{"formula": "InGaSb2 (100) [zincblende (110)]/RbDyS2 (0001), coincidence cell 2", "xc": "r2SCAN+rVV10 with HSE06 band edges", "remark": "4f levels left out", "valence band offset of the film with respect to the substrate [eV]": -0.206, "conduction band offset of the film with respect to the substrate [eV]": -3.23}
{"formula": "cubic LaAlO3 (110)/Ca2Al2O5 (010)", "xc": "r2SCAN+rVV10 with HSE06 band edges", "valence band offset of the film with respect to the substrate [eV]": -0.604, "conduction band offset of the film with respect to the substrate [eV]": -1.02}
{"formula": "rhombohedral MoS2 (0001)/hexagonal GaN (0001)A", "xc": "r2SCAN+rVV10 with HSE06 band edges", "valence band offset of the film with respect to the substrate [eV]": 2.03, "conduction band offset of the film with respect to the substrate [eV]": 0.245}
{"formula": "KF (100)/cubic LaAlO3 (110), coincidence cell 2", "xc": "r2SCAN+rVV10 with HSE06 band edges", "valence band offset of the film with respect to the substrate [eV]": -2.30, "conduction band offset of the film with respect to the substrate [eV]": 1.23}
{"formula": "SnSb2Te4 (0001)/CuGaS2 (110)", "xc": "r2SCAN+rVV10 with HSE06 band edges", "valence band offset of the film with respect to the substrate [eV]": 0.470, "conduction band offset of the film with respect to the substrate [eV]": -1.50}
{"formula": "CaCd2Sb2 (0001)/LaOF (101)", "xc": "r2SCAN+rVV10 with HSE06 band edges", "valence band offset of the film with respect to the substrate [eV]": 3.55, "conduction band offset of the film with respect to the substrate [eV]": -2.27}
{"formula": "Si3Ge (110) [diamond structure (100)]/NdOCl (001)", "xc": "r2SCAN+rVV10 with HSE06 band edges", "remark": "4f levels left out", "valence band offset of the film with respect to the substrate [eV]": 2.49, "conduction band offset of the film with respect to the substrate [eV]": -2.62}
{"formula": "P-3m1 SrMg2Sb2(0001) on P42/mnm SnO2(100)", "xc": "r2SCAN+rVV10 with HSE06 band edges", "valence band offset of the film with respect to the substrate [eV]": 3.26, "conduction band offset of the film with respect to the substrate [eV]": 1.70}
{"formula": "LiNbO2 (0001)/hexagonal BN (0001)", "xc": "r2SCAN+rVV10 with HSE06 band edges", "valence band offset of the film with respect to the substrate [eV]": 5.13, "conduction band offset of the film with respect to the substrate [eV]": 1.97}
{"formula": "GeS (100)/Sb2Te2Se (0001)", "xc": "r2SCAN+rVV10 with HSE06 band edges", "valence band offset of the film with respect to the substrate [eV]": -0.298, "conduction band offset of the film with respect to the substrate [eV]": 1.18}
{"formula": "Cu2HgSiTe4 (001)/NiO (100)", "xc": "r2SCAN+rVV10 with HSE06 band edges", "valence band offset of the film with respect to the substrate [eV]": 1.75, "conduction band offset of the film with respect to the substrate [eV]": -2.19}
{"formula": "ZnSnO3 (11-20)/Si (110)", "xc": "r2SCAN+rVV10 with HSE06 band edges", "valence band offset of the film with respect to the substrate [eV]": -2.65, "conduction band offset of the film with respect to the substrate [eV]": -0.616}
{"formula": "hexagonal ZnS (10-10)/GdTaO4 (11-1)", "xc": "r2SCAN+rVV10 with HSE06 band edges", "remark": "4f levels left out", "valence band offset of the film with respect to the substrate [eV]": 2.01, "conduction band offset of the film with respect to the substrate [eV]": -0.150}
{"formula": "Cmcm BaZnOS(110) on P42/mnm TiO2(110)", "xc": "r2SCAN+rVV10 with HSE06 band edges", "valence band offset of the film with respect to the substrate [eV]": 1.00, "conduction band offset of the film with respect to the substrate [eV]": 1.01}
{"formula": "P63/mmc BN(0001) on R-3 MgPdF6(0001)", "xc": "r2SCAN+rVV10 with HSE06 band edges", "valence band offset of the film with respect to the substrate [eV]": 3.31, "conduction band offset of the film with respect to the substrate [eV]": 4.59}
{"formula": "CsICl2 (01-12)/Sb2Te3 (0001), coincidence cell 2", "xc": "r2SCAN+rVV10 with HSE06 band edges", "valence band offset of the film with respect to the substrate [eV]": -1.91, "conduction band offset of the film with respect to the substrate [eV]": 1.08}
{"formula": "BaZnO2 (10-10)/KAs (010)", "xc": "r2SCAN+rVV10 with HSE06 band edges", "valence band offset of the film with respect to the substrate [eV]": -3.18, "conduction band offset of the film with respect to the substrate [eV]": -0.541}
{"formula": "Bi2TeO6 (010)/Cu2WS4 (001)", "xc": "r2SCAN+rVV10 with HSE06 band edges", "valence band offset of the film with respect to the substrate [eV]": -1.11, "conduction band offset of the film with respect to the substrate [eV]": -0.444}
{"formula": "P31c Si3N4(10-10) on P21/c Ba3P14(010), fit 2", "xc": "r2SCAN+rVV10 with HSE06 band edges", "valence band offset of the film with respect to the substrate [eV]": -0.520, "conduction band offset of the film with respect to the substrate [eV]": 3.19}
{"formula": "Ac2O3 (0001)/hexagonal MoTe2 (0001)", "xc": "r2SCAN+rVV10 with HSE06 band edges", "valence band offset of the film with respect to the substrate [eV]": -0.707, "conduction band offset of the film with respect to the substrate [eV]": 2.97}
{"formula": "P63/mmc WSe2(0001) on R-3m Ge4As2Te7(0001)", "xc": "r2SCAN+rVV10 with HSE06 band edges", "valence band offset of the film with respect to the substrate [eV]": -0.420}
{"formula": "Ag2GeS3 (100)/GeS (100)", "xc": "r2SCAN+rVV10 with HSE06 band edges", "valence band offset of the film with respect to the substrate [eV]": -0.768, "conduction band offset of the film with respect to the substrate [eV]": -0.836}
{"formula": "Rb2HgO2 (001)/CaS (100)", "xc": "r2SCAN+rVV10 with HSE06 band edges", "valence band offset of the film with respect to the substrate [eV]": -1.68, "conduction band offset of the film with respect to the substrate [eV]": -1.68}
{"formula": "R-3m CdCl2(0001) on Cmcm Ta3N5(001)", "xc": "r2SCAN+rVV10 with HSE06 band edges", "valence band offset of the film with respect to the substrate [eV]": -4.02, "conduction band offset of the film with respect to the substrate [eV]": -1.39}